Calculated properties

When Mn impurity at the fcc Cu Σ9[1-10](111)/(-1-15) asymmetric tilt grain boundary (substituting for Cu 1.2 Å from the boundary plane, one solute atom per 1.00 nm²) is calculated with r2SCAN (remark: this method missed its lab check), the segregation energy from a substitutional site in bulk Cu (negative if bound) is -0.17 eV.